1. α-cristobalite SiO<sub>2</sub>(101) at a hydroxyl coverage of 4.9 nm⁻² (one OH per silanol Si), reaction La-O-H* + Zr(NMe2)4 → La-O-Zr(NMe2)3* + HNMe2 (next cycle's ligand exchange; following O-H* + LaCp3 → O-La(C5H5)2* + CpH and then O-La(C5H5)2* + H2O → O-La(C5H5)(OH)* + CpH and then O-La(C5H5)(OH)* + H2O → O-La(OH)2* + CpH; the grafted La is bonded to two O and two OH of the surface), computational cell spanning 1.63 nm^2: RPBE//r2SCAN+rVV10 (remark: not checked against measurements; includes a rearrangement of the surface; other bonds change too; the starting surface has a lower form) energy change on reactant adsorption (adsorbed minus separated) -0.38 eV
2. Si(110), with one H on each top Si atom, etch step (*Si)(*SiH)Si(OH)2 + HF(g) → (*Si)SiF(OH)2 + *SiH2 (HF breaking the Si-Si chain bond; once the site has reacted with 1 H2O), 1.25 nm² cell: HSE06-D3(BJ)//r2SCAN+rVV10 with a ωB97M-V cluster correction (remark: not checked against measurements) energy change on adsorption of the intact reactant (negative if bound) -0.49 eV, energy of the product state with respect to the non-interacting reactants -0.66 eV